crystal & symmetry & system & method & remark & defect formation energy [eV] \\
\hline
Hf2ZrN & Pnna & neutral Zr interstitial, 32-atom cell, from the pure elements & HSE06 & doubtful: it includes the strain energy of another functional's geometry & 4.71 \\
Ta$_2$NbNi$_3$Al$_6$ intermetallic & Cm & neutral Va$_{Al}$ center (site 4 of 6), 36-atom supercell, referenced to the pure elements & optPBE-vdW & - & 2.32 \\
BaPdSn & P213 & neutral Pd vacancy, 24-atom cell, from the pure elements & r²SCAN+SOC & doubtful: it includes the strain energy of another functional's geometry & 1.43 \\
manganese gallium vanadium selenide (Mn$_3$GaVSe$_8$) & R3m & neutral Va$_{Se}$ center (next to 3 Mn), 26-atom supercell, referenced to the pure elements & r2SCAN & doubtful & 1.38 \\
CaAg$_{11}$Zn intermetallic & P$\bar{1}$ & neutral Va$_{Ag}$ center (next to 9 Ag, 2 Ca and 1 Zn), 26-atom supercell, referenced to the pure elements & HSE06 & doubtful: it includes the strain energy of another functional's geometry & 0.76 \\
YTlSeTe & R3m & neutral Va$_{Tl}$ center, 28-atom supercell, referenced to the pure elements & PBEsol & - & 0.95 \\
hafnium indium nitride (Hf$_3$InN) & Cmcm & neutral Va$_{Hf}$ center (14-fold site), 30-atom supercell, referenced to the pure elements & PET-OMAD-S (machine-learned potential) & - & 2.64 \\
rubidium oxide (RbO$_8$) & P4/mmm & neutral O$_{i}$ center, O-rich environment, 36 atoms per supercell & r²SCAN+D3(BJ) & doubtful: a missing or small moment may come from starting with too little spin, or none & 2.48 \\
Mg3RhPt2 & P-3m1 & neutral Pt vacancy (site 2 of 3), 48-atom cell, from the pure elements & r²SCAN+SOC & doubtful: it includes the strain energy of another functional's geometry & 1.79 \\
Cu2Te & Cmcm & neutral Cu vacancy (10-fold site), 36-atom cell, Te-rich & rVV10 & - & 0.33 \\
HfCr2 & Fd-3m & neutral Hf vacancy, 24-atom cell, Hf-rich & r2SCAN & - & 5.82 \\
Cu2GaAlO4 & Pmma & neutral Ga-on-Cu antisite (site 2 of 2), 32-atom cell, from the pure elements & PBEsol & - & 0.22 \\
strontium iridium indium germanide (Sr$_2$Ir$_4$InGe$_3$) & P$\bar{4}$m2 & neutral Ge$_{Ir}$ center (site 1 of 3), 30-atom supercell, referenced to the pure elements & SevenNet-l3i5 (machine-learned potential) & - & 1.00 \\
chalcopyrite copper gallium selenide & - & neutral Ga$_{i}$ center, 32-atom supercell, referenced to the pure elements & LDA & doubtful: it includes the strain energy of another functional's geometry & 2.22 \\
aluminum tantalum niobium oxide (Al$_2$TaNbO$_8$) & Cm & neutral Va$_{O}$ center (site 2 of 8), 36-atom supercell, referenced to the pure elements & HSE06 & - & 6.19 \\
magnesium zinc tin oxide (MgZn$_3$Sn$_2$O$_8$) & C2/m & neutral Va$_{Sn}$ center, 28-atom supercell, referenced to the pure elements & PBEsol & - & 9.99 \\
HfFe$_4$Pd intermetallic & F$\bar{4}$3m & neutral Hf$_{Fe}$ center, 24-atom supercell, referenced to the pure elements & r2SCAN & - & 1.12 \\
TaIrRh & P63/mmc & neutral Ir-on-Ta antisite, 36-atom cell, from the pure elements & r2SCAN & - & 2.96 \\
Cd$_3$Zn$_2$S$_3$Se$_2$ & Imm2 & neutral Va$_{Cd}$ center (next to 2 S and 2 Se), 30-atom supercell, referenced to the pure elements & LDA & doubtful: it includes the strain energy of another functional's geometry & 3.35 \\
SnSi$_5$CGe$_5$ & Pmm2 & neutral Va$_{Si}$ center (site 2 of 5), 48-atom supercell, referenced to the pure elements & PBEsol & - & 2.04 \\
Ag$_2$Cu$_3$ intermetallic & P4$_2$/m & neutral Ag$_{Cu}$ center (next to 6 Ag and 6 Cu), Ag-rich environment, 30 atoms per supercell & r2SCAN & - & 0.27 \\
MnPdNi$_4$ intermetallic & F$\bar{4}$3m & neutral Va$_{Pd}$ center, 24-atom supercell, referenced to the pure elements & optB88-vdW & doubtful: it includes the strain energy of another functional's geometry & 1.90 \\
barium bismuth sulfide (Ba$_2$Bi$_2$S$_5$) & C2/m & neutral Va$_{S}$ center (site 2 of 3), 36-atom supercell, referenced to the pure elements & PBEsol & - & 2.40 \\
ruthenium nickel germanide (RuNiGe$_4$) & Fmmm & neutral Va$_{Ru}$ center, 24-atom supercell, referenced to the pure elements & PBEsol & - & 1.55 \\